First-principles data

Calculations on substitutional Fe on the Nb site (Fe_Nb) in NbSi2 (niobium disilicide) (space group #180) with RPBE on r2SCAN geometries (remark: not checked against measurements) yield a Fe impurity formation energy, referenced to bulk Fe and bulk Nb of 1.87 eV.

Calculations on an O vacancy with added 2 F near the interface of amorphous Al2O3 on β-Ga2O3(-201) (1.1 Å into the β-Ga2O3 from interface 1) with TASK (remark: one site in one model; shallow levels aren't counted; includes a wider rearrangement of the stack) yield a stable charge with the Fermi level at the VBM of β-Ga2O3 of 2 e and a stable charge state at E_F = CBM of β-Ga2O3 of 0.00 e.

Calculations on CH3 on Al/Ir-terminated IrAl(110) in the presence of preadsorbed CH2CHCH2 (2.9 × 10¹⁴ cm⁻²) (simulation cell of 1.02 nm² in the surface plane) with rev-vdW-DF2 yield a net Bader charge of the adsorbate of -0.23 e, a Δφ on adsorption of -0.05 eV and a highest unscaled harmonic adsorbate frequency ω_max of 3012 cm^-1.

With ωB97M-V/SMD//B3LYP-D4, we obtain for Zr-O bond breaking by HCl(aq) in ZrO2 modeled as a Zr(OH)2F-OZr(OH)3 cluster (explicit solvation by 3 extra waters, 1 molar etchant in preassociated form, bond from metal to entering group formed first) (remark: this method missed its lab check; the metal has fewer neighbors than in many solids, so may react far more easily than its film; the metal may hold too few waters; ωB97M-V's barriers on metals are below measured ones; forms with a further bridge, which can be much lower, were left out) an electronic part (gas phase) of the Gibbs activation barrier at 25 °C of 25.7 kJ mol⁻¹, a continuum solvation contribution to the Gibbs energy of activation at 25 °C of 34.8 kJ mol⁻¹, a zero-point energy contribution to the Gibbs free energy of activation at 25 °C of -7.3 kJ mol⁻¹, a thermal enthalpy term in the activation free energy at 25 °C of -1.8 kJ mol⁻¹ and a −TΔS contribution to ΔG‡ at 25 °C of 3.0 kJ mol⁻¹.

Calculations on an O atom (bonded to 3 In and 1 Ga; 3.92 Å from the defect) at an O vacancy (charge 0; the missing O was bonded to 3 In and 1 Ga; nearest metals In at 1.8 Å, In at 2.0 Å, Ga at 2.1 Å, In at 2.7 Å and Ga at 3.7 Å) in amorphous In-Ga mixed oxide with a molar In-to-Ga ratio of 3:1 with HSE06 on r2SCAN geometries (remark: such values missed their lab check; a learned potential made the glass; it may ionize in a larger cell) yield an oxygen-17 quadrupolar coupling C_Q of -2.24 MHz.

With harmonic transition-state theory on RPBE//rev-vdW-DF2, we obtain for the surface reaction Co(CH2CHCH2)(CO)3(a) → Co(CH2CHCH2)(CO)2(a) + CO(a) on Si-terminated CoSi2(111) with Cl preadsorbed at 8.1 atoms nm⁻² (simulation cell of 1.49 nm² in the surface plane) (remark: the surface itself rearranges; the layer rearranges into a higher form than its reference, and a lower one may exist; the barrier may be far too high, as the top wasn't joined to the reactant; no saddle, as the path falls straight to the products; may be too fast, as any rise to the separated fragments isn't counted; the reactant is unbound in this method, so this means little) a log10(k_f/s⁻¹) at 200 °C of -0.1, a log10(k_f/s⁻¹) at 300 °C of 1.9 and a log10(k_f/s⁻¹) at 400 °C of 3.3.

Calculations on an ordered monolayer of the amine C6H7N (R-NH2 → RNH2*, R = phenyl) on bare Ru(10-10) surface (2-molecule cell, 3.49 molecules/nm²) with BEEF-vdW on rev-vdW-DF2 geometries (remark: not checked against measurements; a ring has leant over, and binds through its carbons) yield a SAM formation energy per molecule vs the unfunctionalized surface and gas-phase precursor (negative if exothermic) of -0.89 eV.

Calculations on the vacancy–Ca complex (V_O–Ca_Ga) in β-gallium sesquioxide (space group #12) (charge -1, on the O site with 3 Ga at 1.84 to 1.94 Å and the Ga site with 6 O at 1.94 to 2.07 Å, atom: O with 2 Ga at 1.80 to 1.90 Å and 1 Ca at 2.20 Å, 2.2 Å from the defect) with PBEsol ΔSCF on r2SCAN geometries (remark: such values missed their lab check) yield an oxygen 1s core-electron binding energy minus its value at the same site in the defect-free lattice of -0.96 eV and a ΔE_B(O 1s) relative to the perfect-crystal O site average of -1.18 eV.